Calculated properties

Formula & Space group & System & Functional & Remark & Result \\
\hline
MgBeZn2Te4 & R3m & - & LDA (VWN) & - & computed band gap 1.42 eV \\
Mo3Ir & Pm-3n & at 7.5 GPa & BEEF-vdW & without LO-TO splitting & highest phonon wavenumber at q = 0 (without LO–TO splitting) 282 cm⁻¹ \\
Ga3Al3As4Sb2 & Cm & - & PBEsol & - & polycrystalline shear wave velocity 2.736 km/s; elastic Debye temperature θD 310.9 K \\
Ti₄CN₃ & P3̄m1, #164 & - & r2SCAN-L & - & mean density of states in a window of roughly ±0.2 eV centred on EF 0.354 states/eV per atom \\
HfPt2S4Se2 & P-3m1 & - & BEEF-vdW & doubtful: it relaxed to a cell whose proportions differ from the given one's by over 8% & me* 0.69 mₑ \\
Rh₄As₄Se₃S & R3, #146 & - & PBEsol & - & mean atomic volume 17.0 Å³ per atom \\
TlCdFBr2 & P21/m & - & rVV10 & without LO-TO splitting & highest phonon wavenumber at q = 0 (without LO–TO splitting) 318 cm⁻¹ \\
Cs3H2I & P-3m1 & - & HSE06 & - & computed band gap 3.68 eV \\